Calculated properties

BaWO3(SeO3) [P21/c] by r2SCAN → distance to the next valence band 0.00 eV
α-cuprous aluminum tetrachloride by r2SCAN → distance to the next valence band 0.00 eV
C15H9F3O2 [P21] by r2SCAN+rVV10 → distance to the next valence band 0.00 eV
AgAlGeS4 [I-4] by r2SCAN → distance to the next valence band 0.50 eV